Measurements on Ge1 Te1 (R3m) find a formation enthalpy of -33.4 kJ/mol (298 K). r2SCAN gives Ge1 Te1 (Cmcm) an E_f of 0.0 eV atom⁻¹. r2SCAN+D4 predicts that Cd1 S2 Sb2 Se2 (Pnma) has an E_f of -0.4 eV atom⁻¹. r2SCAN+U predicts that Ba2 Cu1 O3 (C2/m) has an E_f of -2.2 eV atom⁻¹. r2SCAN+U gives Li2CrO3 (C2/c) an E_f of -2.2 eV atom⁻¹. r2SCAN gives Mo2 Ta1 V1 (Fm3̄m) an E_f of -0.1 eV atom⁻¹. r2SCAN predicts that Li3 O8 Ti4 (P4̄m2) has an E_f of -3.0 eV atom⁻¹. r2SCAN+U predicts that Al1 F5 Fe1 (Immm) has an E_f of -3.3 eV atom⁻¹. r2SCANh predicts that KNb3O6(SeO3)2 (R32) has an E_f of -2.2 eV atom⁻¹. r2SCAN gives MoZn3Ga3 (R-3m) an E_f of -0.1 eV atom⁻¹. r2SCAN+rVV10 predicts that Ni1 O4 Sr3 (Cmcm) has an E_f of -2.5 eV atom⁻¹. r2SCAN+D4 gives C1 I2 Zr2 (R3̄m) an E_f of -1.1 eV atom⁻¹. r2SCAN+U predicts that Cd1 O12 Pb2 W2 Zn3 (I4₁/acd) has an E_f of -1.8 eV atom⁻¹. r2SCAN+rVV10 predicts that Te3Se3 (R3) has an E_f of 0.0 eV atom⁻¹. r2SCAN predicts that Sn3GeO4 (P4mm) has an E_f of -1.3 eV atom⁻¹. r2SCAN predicts that Al3 Cu13 (Amm2) has an E_f of -0.1 eV atom⁻¹. r2SCAN predicts that Sc3NbB6 (Amm2) has an E_f of -0.8 eV atom⁻¹.